DFT results

V_O–Cl complex near the o-HfO2(100)/a-SiO2 interface, 0.3 Å from interface 1, on the orthorhombic HfO2 side by HISS (remark: one site in one model; shallow levels aren't counted; the passivant doesn't stay bonded at the defect; includes a wider rearrangement of the stack; its depth differs with its charge) -> lowest-formation-energy charge state at the VBM of orthorhombic HfO2 3 e, favored charge state at EF = EC of orthorhombic HfO2 -1 e